Calculated properties

r2SCAN+rVV10 predicts that the reaction Hf(NMe2)4 → C8H23HfN4* + H* (by C-H scission; Hf(NMe2)4 = tetrakis(dimethylamido)hafnium) at a full inhibitor layer of aniline (bound by aniline → aniline*; 1.8 per nm²), less one molecule per cell, on bare Pt(111) (1.67 nm² cell) has a Bader charge of the reacting C atom at the transition state of 0.58 e and a Bader charge of the reacting H atom at the transition state of -0.02 e.

r2SCAN+rVV10 gives the reaction Me* + H* → CH4 (ligand's removal by adsorbed hydrogen; following CH4 → Me* + H*) on clean Mo(110) (surface cell area 1.12 nm²) a Bader charge of the reacting C atom at the transition state of -0.36 e and a Bader charge of the reacting H atom at the transition state of -0.20 e.

r2SCAN+rVV10 gives the reaction [C8H10O2Si]H* + RuO4 → [C8H10O2Si]ORuO2(OH)* at a full inhibitor layer of trimethoxy(phenyl)silane (bound by SiPh(OMe)3 + H* → SiC8H11O2* + CH4O; 2.1 per nm²), less one molecule per cell, on amorphous SiO2 with 4.1 OH per nm² (1.45 nm² cell) (remark: one patch of a glass that a learned potential made; the reference layer relaxed to a lower form; the slab has a lower form) a Bader charge of the reacting C atom at the transition state of 0.54 e and a Bader charge of the reacting H atom at the transition state of 0.38 e.

r2SCAN+rVV10 gives the reaction Ru(C6H6)(chd) → C12H13Ru* + H* (by C-H scission; Ru(C6H6)(chd) = (benzene)(1,3-cyclohexadiene)ruthenium) at a full inhibitor layer of bis(dimethylamino)dimethylsilane (bound by SiMe2(NMe2)2 → SiC6H17N2* + ½ H2; 1.9 per nm²) on clean Ru(0001) (1.57 nm² surface unit cell) (remark: an unconfirmed saddle; the inhibitors move aside, over an unknown barrier) a Bader charge of the reacting C atom at the transition state of -0.25 e and a Bader charge of the reacting H atom at the transition state of -0.04 e.

r2SCAN+rVV10 gives the reaction Ru(EtCp)2 → C14H17Ru* + H* (by C-H scission; Ru(EtCp)2 = bis(ethylcyclopentadienyl)ruthenium) at a full inhibitor layer of methanesulfonic acid (bound by MeSO3H → CH3SO3* + ½ H2; 5.4 per nm²), less one molecule per cell, on clean Cu(111) (1.48 nm² surface unit cell) (remark: the inhibitors move aside, over an unknown barrier; the reference layer relaxed to a lower form) a Bader charge of the reacting C atom at the transition state of -0.21 e and a Bader charge of the reacting H atom at the transition state of -0.14 e.

r2SCAN+rVV10 predicts that the reaction [C3H6Cl2Si]H* + RuO4 → [C3H6Cl2Si]ORuO2(OH)* at a full inhibitor layer of trichloro(propyl)silane (bound by Si(nPr)Cl3 + H* → SiC3H7Cl2* + HCl; 2.6 per nm²) on amorphous Si3N4 film surface with NH2 and NH site densities of 4.3 and 4.3 nm⁻², respectively (1.16 nm² surface unit cell) (remark: one patch of a glass that a learned potential made; the slab has a lower form) has a Bader charge of the reacting C atom at the transition state of -0.84 e and a Bader charge of the reacting H atom at the transition state of 0.44 e.

r2SCAN+rVV10 predicts that the reaction Ru(tmm)(CO)3 → C7H5O3Ru* + H* (by C-H scission; Ru(tmm)(CO)3 = tricarbonyl(trimethylenemethane)ruthenium) at a full inhibitor layer of pyridine (bound by pyridine → C5H4N* + ½ H2; 4.7 per nm²), less one molecule per cell, on clean W(110) (1.48 nm² surface unit cell) (remark: the inhibitors move aside, over an unknown barrier) has a Bader charge of the reacting C atom at the transition state of -0.59 e and a Bader charge of the reacting H atom at the transition state of -0.19 e.